DFT results

Task: estimate the HSE06 result for a lanthanum–lithium defect pair (La_{Hf}–Li_{i}) in monoclinic hafnium(IV) oxide (#14) (charge +2, spin 1, about C1 symmetry, nucleus: Hf with 7 O at 2.01 to 2.38 Å and 1 Li at 2.78 Å, 3.96 Å from the atom with the most spin) (remark: the isotropic part lacks core polarization).
Answer: principal ¹⁷⁷Hf hyperfine value (smallest in size) -12.1 MHz, principal ¹⁷⁷Hf hyperfine value (middle in size) -13.1 MHz and principal ¹⁷⁷Hf hyperfine value (largest in size) -14.1 MHz